DFT results

With PBEsol, we obtain for Rb2BrI in R-3m a mean atomic volume of 44.2 A^3/atom.
With HISS, we obtain for Ga2PSb in P3m1 (-0.5% uniaxial strain along [1-100]) (remark: doubtful) a calculated band-gap energy of 0.23 eV.